Calculated properties

Calculations on the (10-10) facet of Pb5CdS6 (lead cadmium sulfide) (P-3m1) (t_film = 7.1 Å) with DFT-LDA yield an IP of 5.27 eV.
With GGA-PBEsol, we obtain for substitutional Ba on the Rb site in cubic rubidium hexaiodopalladate (1/8 substitution) (remark: doubtful) an energy of substitution of -2.57 eV.
Calculations on substitutional La on the Ba site (12-fold site) in intermetallic Ba8Sr6Ir (R-3) (1/16 substitution) with AM05 (remark: doubtful: it includes the strain energy of another functional's geometry) yield an energy of substitution of 0.94 eV.
Calculations on intermetallic PdAu12In6 (R-3) with optB86b-vdW (remark: doubtful: it includes the strain energy of another functional's geometry) yield a formation energy of -0.11 eV atom⁻¹.
Calculations on La8As5P (I-4) with MACE-MPA-0 (machine-learned potential) yield a Hill shear modulus of 32.95 GPa, an E_Hill of 82.29 GPa, an elastic modulus C11 of 119.9 GPa, an elastic modulus C12 of 21.21 GPa, an elastic modulus C13 of 22.94 GPa and an elastic modulus C33 of 117.5 GPa.
With r²SCAN, we obtain for MgTaN2 (magnesium tantalum nitride) (I4_1/amd) a theoretical electronic band gap of 0.00 eV.
With HSE06+D3(BJ), we obtain for CuAgBiF8 (copper silver bismuth fluoride) (Cm) a highest spin magnetic moment among all atomic sites of 0.803 μB.
With LAK, we obtain for Sc3InCr2O12 (Amm2) (remark: doubtful: it includes the strain energy of another functional's geometry) a ΔE_mix vs. I-42m In2CrO6 and I-42m Sc2CrO6 of 7.956 meV atom⁻¹.
Calculations on Y2IrNi (P21/m) with DFT-LDA (remark: doubtful: it includes the strain energy of another functional's geometry) yield a formation energy of -0.64 eV atom⁻¹.
Calculations on the K2NiF4-type dicalcium silicate(001) surface (I4/mmm) (t_film = 11.6 Å) with HISS yield an IP of 5.43 eV.
Calculations on Mo substituting for V in V2WB6 (P6/mmm) (1 in 6) with SCAN (remark: doubtful: it includes the strain energy of another functional's geometry) yield an energy of substitution of 1.63 eV.
With HSE, we obtain for the (11-20) facet of SrCaZn2Si2 (strontium calcium zinc silicide) (P-3m1) (t_film = 4.2 Å) an electron affinity (EA) of 2.71 eV.
Calculations on a (10-10)-oriented film of intermetallic TiNbNi2Zn2 (around 15 Å in thickness) with GGA-PBEsol yield a unit-cell edge length a of 4.230 Å, a unit-cell parameter b of 5.087 Å, an avg. NN distance rNN of 2.467 Å and a thickness excluding van der Waals radii of 13.65 Å.
With r²SCAN, we obtain for the neutral La self-interstitial in intermetallic CaLa2Zn (P4/mmm) (32-atom supercell, referenced to the pure elements) (remark: doubtful) a ΔEf of 1.27 eV.
With GGA-PBEsol, we obtain for Pd6AgBi (P4/mmm) a bulk modulus of 167 GPa.
Calculations on substitutional Ni on the Ge site in Cu2Sb-type manganese aluminum germanide (with 12.5% nickel) with GGA-PBEsol yield a density of states within about 0.4 eV of the Fermi energy of 0.441 states/eV per atom, a spin polarization near the Fermi level of -10.31 %, a net spin magnetic moment per cell of 15.12 μB and a highest spin magnetic moment among all atomic sites of 2.029 μB.